formula & space group & theory & theoretical bandgap energy [eV] \\
\hline
Ca$_{7}$Ta$_{16}$PoO$_{48}$ & Fmm2, orthorhombic & HSEsol & 1.55 \\
CuInW$_{2}$O$_{8}$ & C2/c, monoclinic & HSEsol & 2.00 \\
Bi$_{2}$ZnO$_{4}$ & P4/ncc, tetragonal & HSE06 & 3.52 \\
SrHf$_{4}$N$_{6}$ & Cmcm, orthorhombic & r2SCAN+rVV10 & 0.83 \\
(As2H4)(H2S)6(As4S4)4 & P-1 & r2SCAN+rVV10 & 2.28 \\
Mg$_{4}$Rh$_{2}$AgAuSb$_{4}$ & I$\bar{4}$, tetragonal & HSE06 & 0.00 \\
LaB$_{2}$C$_{2}$ & P4/mbm, tetragonal & PBEsol & 0.00 \\
KNb$_{24}$C$_{12}$O$_{8}$ & P$\bar{3}$m1, trigonal & r²SCAN & 0.00 \\
SrCoAs & P213 & HSE06 & 1.23 \\
Ba$_{3}$As$_{2}$S$_{6}$ & R3c, rhombohedral & HSE06 & 2.99 \\
RbYTe4 & P4/nbm & HSE06 & 0.69 \\
BiHgO$_{2}$I & P4mm, tetragonal & r2SCAN+D4 & 1.91 \\
Na$_{2}$LiAgP$_{2}$O$_{7}$ & C222$_{1}$, orthorhombic & HSE06 & 4.80 \\
CeAl$_{31}$N$_{32}$ & P$\bar{4}$3m, cubic & HSE06 & 1.94 \\
SrY$_{2}$HfSe$_{6}$ & C2/m, monoclinic & r2SCAN+rVV10 & 1.98 \\
Ca3MgTe4 & Cmmm & HSE06 & 2.22 \\